First-principles data

* antipolar o-Hf0.5Zr0.5O2 (201) film (Pbca, freestanding, 8 cation layers thick), indexed on a 10.0 × 5.2 × 5.1 Å cell, Hf and Zr in alternate planes, with 6 H2O taken up on each face per 75 Å² cell: r2SCAN+rVV10 (remark: not checked against measurements) energy relative to the bulk monoclinic (P21/c) phase and free H2O at 0 K 4.4 meV per cation, energy of the crystal that it was cut from relative to the bulk monoclinic (P21/c) phase 21.6 meV per cation
* a free-standing (101) film of 8 cation layers cut from monoclinic (P21/c) ZrO2, with 2 H2O taken up on each face per 42 Å² cell: r2SCAN on r2SCAN+rVV10 geometries (remark: not checked against measurements) energy relative to the bulk monoclinic (P21/c) phase and free H2O at 0 K 98.1 meV per cation